crystal, symmetry, case, functional, result
RuNbTe4, -, "2D sheet, same cell size and shape as TaNbTe4", PBE, calculated band gap 0.00 eV
Au5HCl4, I4/mmm, external pressure of 3 GPa, r²SCAN+D3(BJ), calculated band gap 0.31 eV
TiTaSiGe, Pmmm, under biaxial strain of -2% in the (001) plane, rev-vdW-DF2, volume 15.6 Å³ per atom
Ta5Ge3, I4/mcm, +0.5% biaxial strain in the (001) plane, PET-OMAD-S (machine-learned potential), volume 16.4 Å³ per atom
Rb2Bi2Co2O7, C2/m, -, PBE+U, energy of formation -1.54 eV per atom
NbWS4, P-6m2, -, rev-vdW-DF2, energy of formation -1.08 eV per atom
silver metaphosphate, Fd-3m, -, PBEsol, lowest optical phonon at the zone centre (negative if imaginary) -66.59 cm⁻¹
Mg2Zn2SeTe3, Pm, -, PBE+D3, calculated band gap 0.84 eV